Simulation summary

Formula  Space group  System  Functional  Remark  top zone-centre optical mode [cm⁻¹]
ordered TiPtAuIn0.5Al0.5  P-4m2  on the lattice of Ti2Pt2Cu2InAl  r2SCAN meta-GGA  without LO-TO splitting  328
D019 MoIr3  -  +1.5% biaxial strain in the (0001) plane  HSE06 hybrid DFT  without LO-TO splitting  217